First-principles data

We ran HSE06@PBE on LaPb2TaO6 (lanthanum lead tantalum oxide) (#12) and found that its calculated E_g is 2.89 eV.
We ran LDA on PtNi3Si4 (R3) (+1.6% uniaxial strain along [0001]) and found that its lattice parameter a is 6.427 Å, its c is 7.956 Å, its ρ is 8.464 g/cm^3, its mean nearest-neighbour distance is 2.349 Å, its min. Si–1NN distance is 2.327 Å and its largest Si–ligand distance in the first coordination shell is 2.982 Å.
We ran PBE+U on Sr3Eu2Ga9 (R-3m) and found that its maximum site-projected spin moment is 6.750 μ_B.
We ran PBEsol on a sheet of NbRhS4 (niobium rhodium sulfide) and found that its CBM depth below vacuum is 5.59 eV.
When monoclinic tungsten(VI) oxide (#14) (uniaxial [010] strain of +2%, laterally clamped) is calculated with PBEsol, the mean nearest-neighbour distance is 1.811 Å, the min. W–1NN distance is 1.800 Å and the largest W–ligand distance in the first coordination shell is 2.065 Å.
When In2PAs (P-4m2) (+1.2% biaxial strain in the (001) plane) is calculated with PBEsol, the lattice parameter a is 4.282 Å, the c is 5.901 Å, the ρ is 5.148 g/cm^3, the mean nearest-neighbour distance is 2.587 Å, the min. As–1NN distance is 2.629 Å and the largest As–ligand distance in the first coordination shell is 2.629 Å.
We ran r2SCAN on Cd6SSe3Te2 (C2/m) and found that its average Cd-site bond length (6 nearest neighbors) is 2.907 Å.
When Al4SeS3 (P3m1) is calculated with PBE+D3(BJ), the electron effective mass is 0.51 m₀.